Computed values

When Zr substituting for Sc in Sc2HfRh9 in P4/mmm (1 in 8) is calculated with r2SCAN+SOC, the density of electronic states g(E) within roughly 0.4 eV on either side of the Fermi level is 0.865 states/eV per atom.
When the Ta-Nb-Co-Cu compound TaNb$_{5}$Co$_{4}$Cu$_{2}$ in I4/mmm is calculated with r²SCAN, the density of electronic states g(E) within roughly 0.4 eV on either side of the Fermi level is 0.975 states/eV per atom and the Ta$_{3}$Co$_{2}$Cu–Nb$_{3}$Co$_{2}$Cu mixing energy (P4/mmm endmembers as reference) is -4.329 meV atom⁻¹.
We ran rVV10 on LiCdPSe4 in I-4 and found that its hole effective mass (harmonic mean over directions) is 0.784 m_e.
When a nanosheet of Pd$_{2}$SeS$_{3}$ in Pc (3 layers thick) is calculated with r2SCAN+rVV10, the EA is 4.77 eV.
We ran DFT-LDA on a (10$\bar{1}$1) surface slab of aluminum boride AlB$_{2}$ (roughly 10 angstroms thick) and found that its work function φ is 4.51 eV.
We ran GGA-PBEsol on a neutral $\mathrm{V_{Si}}$ center (site 4 of 6) in tin silicide SnSi$_{3}$ in P1 (supercell of 32 atoms, under silicon-rich conditions) and found that its defect formation enthalpy ΔH$_{f}$ is 2.23 eV.
We ran GGA-PBEsol on BaLaAu4 in P6/mmm and found that its stiffness matrix element C33 is 63.41 GPa, its stiffness matrix element C44 is 15.25 GPa, its Poisson's ratio ν$_{H}$ in the Hill approximation is 0.387, its longitudinal sound velocity v$_{l}$ (polycrystalline) is 2.698 km/s, its polycrystalline transverse sound velocity is 1.157 km/s and its elastic Debye temperature θ$_{D}$ is 132.3 K.
We ran r2SCAN+SOC on a neutral $\mathrm{V_{Pd}}$ center (site 3 of 3) in Pd-Au compound Pd$_{5}$Au in C2/m (supercell of 36 atoms, under gold-rich conditions) (remark: doubtful: it includes the strain energy of another functional's geometry) and found that its defect formation enthalpy ΔH$_{f}$ is 1.12 eV.
When a $\mathrm{Au_{Pt}}$ center (next to 8 Al, 1 Cu, 1 Ni and 4 Pt) in Pt-Ni-Cu-Al compound Pt$_{2}$Ni$_{3}$CuAl$_{6}$ in Amm2 (sublattice concentration 1/4) is calculated with GGA-PBEsol, the a-axis length is 2.930 Å, the cell length b is 5.909 Å, the c-axis length is 17.90 Å, the mean distance between the dopant and its 14 nearest neighbours is 2.815 Å and the lattice volume change on a per-atom basis is 0.935 %.
We ran GGA-PBEsol on a neutral $\mathrm{V_{Ga}}$ center in In$_{2}$GaBSb$_{4}$ in Pmm2 (relative to the pure elements, supercell of 32 atoms) and found that its defect formation enthalpy ΔH$_{f}$ is 1.41 eV.
When Na substituting for Ca in CaNiO3 in R-3c (1 in 8) is calculated with DFT-LDA (remark: doubtful: it includes the strain energy of another functional's geometry), the substitution energy E$_{sub}$ is 4.67 eV.
When the GeSi$_{3}$ (100) surface in P$\bar{4}$m2 (9.7 Å film with H-terminated surfaces) is calculated with DFT-LDA, the calculated lowest direct bandgap is 1.005 eV.
When Pd substituting for Ni in CoNi2Au3Sn6 in C2/m (25% Pd) is calculated with r²SCAN, the a-axis length is 12.84 Å, the cell length b is 4.141 Å, the c-axis length is 8.927 Å, the mean distance between the dopant and its 8 nearest neighbours is 2.718 Å and the lattice volume change on a per-atom basis is 1.558 %.
We ran HSE on a neutral $\mathrm{V_{Ca}}$ center (next to 7 Au, 1 Ca and 6 Sn) in Ca-Au-Sn compound Ca$_{2}$Au$_{3}$Sn$_{2}$ in C2/m (relative to the pure elements, supercell of 42 atoms) (remark: doubtful: it includes the strain energy of another functional's geometry) and found that its defect formation enthalpy ΔH$_{f}$ is 2.55 eV.
We ran HISS on the zircon-type EuCrO$_{4}$ (110) surface (film 5.2 angstroms in thickness) and found that its ionization potential is 5.44 eV.
We ran HSE06+D3(BJ) on Sn$_{3}$GeSSe$_{7}$ in P3m1 and found that its calculated largest energy gap near the Fermi level is 0.795 eV and its calculated energy separation between the highest filled and lowest empty states is 0.795 eV.